{"formula": "the reaction SiH(CH3)3* → Si(CH3)3* + H* on Ru(0001) precovered with 5.9 Cl per nm²", "case": "1.02 nm² cell", "xc": "optB88-vdW//rev-vdW-DF2", "remark": "the same calculation in rev-vdW-DF2 missed its lab check on clean surfaces' barriers; the clean surface's value is doubtful; it binds differently on the clean surface", "E_TS(covered) − E_TS(clean), both relative to the gas phase [eV]": -0.14}
{"formula": "substrate-free film of 2 cation layers cut parallel to (110) from crystalline GeO2 of the α-PbO2 structure type (Pbcn)", "case": "indexing cell: 4.3 × 5.3 × 4.8 Å, adsorbates: none", "xc": "one-shot HSE06 on r²SCAN+rVV10 orbitals and geometries", "remark": "not checked against measurements; the k-mesh can miss a band edge", "average bulk-based EA of the two surfaces [eV]": 5.20}
{"formula": "reaction Ni(CH2CHCH2)(Cp)* → Ni(CH2CCH2)(Cp)* + H* on Ni-terminated δ-Ni2Si(100) (axes b < a < c) precovered with 7.6 H per nm²", "case": "slab area 1.05 × 10⁻¹⁴ cm² per cell", "xc": "RPBE//rev-vdW-DF2", "remark": "the surface itself rearranges; the layer rearranges into a higher form than its reference, and a lower one may exist; only an estimate, as no saddle converged; it binds differently on the clean surface", "E_TS(covered) − E_TS(clean), both relative to the gas phase [eV]": 0.91}
{"formula": "indium zinc oxide (amorphous, 1 In per 3 Zn)", "case": "Zn atom (bonded to 4 O at 1.92 to 2.00 Å) (the lower in coupling of 2 such), undefected host, quenched structure no. 7", "xc": "LAK on r²SCAN geometries", "remark": "such values missed their lab check; a learned potential made the glass", "⁶⁷Zn quadrupolar coupling constant C_Q [MHz]": 16.9}
{"formula": "hafnium oxide (HfO2)", "sg": "Pca2_1", "case": "Zr-on-Hf substitution, charge -1, spin 1/2, about C1 symmetry, nucleus: Hf with 7 O at 2.06 to 2.22 Å, 3.51 Å from the atom with the most spin", "xc": "PBEsol on HSE06 geometries", "remark": "hardly checked against measurements for such a metal; the electron may be partly the host's own; the isotropic part lacks core polarization", "¹⁷⁷Hf isotropic hyperfine parameter a_iso [MHz]": 27.2, "¹⁷⁷Hf anisotropic hyperfine parameter b (A∥ = a + 2b) [MHz]": -0.96}
{"formula": "pre-reaction complex of the gas-phase oxidative addition RhCl3 + N2H4 → Rh(NH2)2Cl3", "case": "singlet spin state", "xc": "ωB97X-D3(BJ)", "remark": "a ground state's spin is unsure", "entropy minus the summed entropies of the isolated reactants, all at 1 bar and 298 K [J/(mol K)]": -167.4}
{"formula": "gallium zinc oxide (amorphous, 1 Ga per 5 Zn)", "case": "Zn atom (bonded to 3 O; to 4 O without the defect; 3.06 Å from the defect) at an O vacancy holding two H (charge 0; as two H on metals; the missing O was bonded to 2 Ga and 1 Zn; nearest metals Ga at 1.8 Å, Zn at 2.0 Å, Ga at 2.8 Å, Zn at 3.2 Å and Zn at 3.3 Å)", "xc": "r²SCAN", "remark": "such values missed their lab check; a learned potential made the glass; includes a lasting rearrangement of the glass", "⁶⁷Zn quadrupolar coupling constant C_Q [MHz]": 50.1, "asymmetry parameter of the nuclear quadrupole interaction": 0.56}
{"formula": "monoclinic zirconia", "sg": "P2_1/c", "case": "Nb-on-Zr substitution next to a F-on-O substitution, charge +1, spin 1/2, on the O site with 3 Zr at a mean 2.09 Å, about C1 symmetry, nucleus: Nb with 6 O at 1.99 to 2.22 Å and 1 F at 2.23 Å, part of the defect and with the most spin", "xc": "r²SCAN on HSE06 geometries", "remark": "transition-metal guests' couplings missed their lab check; much of the isotropic part may be the PAW potential's error; the PAW potential put a test molecule's isotropic part far off; the orbital term is left out, and may be large; in a test radical the isotropic part was over 25% off the all-electron value", "isotropic hyperfine parameter a(⁹³Nb) [MHz]": -294}
{"formula": "C", "sg": "Fd-3m", "case": "Au on C's site, charge -2, spin 1/2, about Cs symmetry, nucleus: C with 3 C at 1.48 to 1.49 Å and 1 Au at 1.92 Å, with the most spin", "xc": "DD-PBE0 on HSE06 geometries", "isotropic ¹³C hyperfine coupling constant [MHz]": 51.4, "¹³C anisotropic hyperfine parameter b (A∥ = a + 2b) [MHz]": 38.7, "spin density integrated over the atom's Voronoi cell [electrons]": 0.306}
{"formula": "indium zinc oxide (amorphous, 1 In per 5 Zn)", "case": "O atom (bonded to 4 Zn; 2.33 Å from the defect) at an O vacancy holding one H (charge +1; as H on metal; the missing O was bonded to 1 In and 3 Zn; nearest metals Zn at 2.1 Å, Zn at 2.2 Å, Zn at 2.4 Å, In at 2.4 Å and Zn at 3.1 Å)", "xc": "r²SCAN", "remark": "not checked against measurements; a learned potential made the glass; without the cell's charged background, about 0.2 eV higher per unit of positive charge; with the core hole its sign may differ", "O 1s binding energy shift in the initial-state approximation, relative to the O mean in the pristine film [eV]": 0.37, "initial-state contribution to the O 1s binding energy shift, referenced to the same atom with no defect present [eV]": 0.07}
{"formula": "indium zinc oxide (amorphous, 1 In per 2 Zn)", "case": "Zn atom (with a share of the trapped electrons; neighbours O at 1.98, 2.03 and 2.19 Å; nearest metal Zn at 2.60 Å; 1.46 Å from the defect) at an O vacancy with one H 2.9 Å away (charge -1; as H on metal; the missing O was bonded to 4 Zn; the metals nearest to the vacant site are Zn at 1.5 Å, Zn at 1.6 Å, Zn at 1.8 Å, Zn at 2.3 Å and Zn at 3.2 Å)", "xc": "LAK ΔSCF on r²SCAN geometries", "remark": "not checked against measurements; a learned potential made the glass; it may ionize in a larger cell; metals trap two of the electrons, and in HSE06 such forms are almost never as stable as charge +1; without the cell's charged background, about 0.2 eV higher per unit of positive charge", "Zn 2p XPS binding energy shift vs. the mean over Zn atoms in the defect-free film [eV]": -0.10}
{"formula": "gaseous W(PF3)4", "case": "name: tetrakis(trifluorophosphine)tungsten", "xc": "binary-encounter-Bethe (BEB) theory on Hartree-Fock orbitals with an ωB97M-V threshold", "remark": "not checked against measurements", "k_ion (Maxwellian electrons, k_BT = 2 eV) [m³/s]": 6.6e-16, "k_ion (Maxwellian electrons, k_BT = 3 eV) [m³/s]": 4.2e-15, "k_ion (Maxwellian electrons, k_BT = 5 eV) [m³/s]": 2.4e-14, "k_ion (Maxwellian electrons, k_BT = 10 eV) [m³/s]": 1.3e-13}
{"formula": "bare GaAs(110)", "case": "etch step (*As)2(*AsF)GaF → the surface without it + GaF(g) (GaF leaving; once the site has reacted with 1 F2), 1.35 nm² cell", "xc": "r²SCAN+rVV10", "outward surface dipole change per cell from before to after the step, with any gas-phase product removed [e Å]": 0.26}
{"formula": "clean Rh(111)", "case": "Ta atom (in Cl4Ta; bonded to 4 Cl, and to 3 Rh of the surface) of the adsorbed product of the step TaCl5 → TaCl4* + Cl*, θ = 1.01 nm⁻²", "xc": "RPBE ΔSCF on r²SCAN+rVV10 geometries", "remark": "not checked against measurements; the product may have lower forms; less sure for a transition metal in a compound", "XPS chemical shift of Ta 4f7/2 vs. Ta bonded to 5 Cl in TaCl5(g) (adsorbate-free surface work function added) [eV]": -4.20}
{"formula": "gaseous SiF3(OAc)", "case": "name: (acetato)trifluorosilane", "xc": "binary-encounter-Bethe (BEB) theory on G0W0 levels//ωB97X-D3(BJ)", "remark": "not checked against measurements", "k_ion (Maxwellian electrons, k_BT = 2 eV) [m³/s]": 5.8e-17, "k_ion (Maxwellian electrons, k_BT = 3 eV) [m³/s]": 7.8e-16, "k_ion (Maxwellian electrons, k_BT = 5 eV) [m³/s]": 7.8e-15, "k_ion (Maxwellian electrons, k_BT = 10 eV) [m³/s]": 5.8e-14}
{"formula": "(2×1)-reconstructed silicon (100) surface with one hydrogen atom bonded to each dimer atom", "case": "one impact of a neutral 50 eV Ar atom, incident at 55° from the normal, on a line that passes 1.07 Å from H 1.4 Å above the top and 1.85 Å from Si at the top, slab at 0 K", "xc": "r²SCAN+rVV10 on r²SCAN geometries", "remark": "not checked against measurements; a longer run might end differently; one trajectory, not a mean", "total-energy difference, final state (relaxed slab, departed species at rest) minus initial state (undisturbed slab, free projectile) [eV]": 10.18}